compound  symmetry  method  remark  volume [Å³/atom]
TiSiO4  I41/amd  rigid-ion Morse (force field)  doubtful: it relaxed to a cell whose proportions differ from the given one's by over 8%  10.2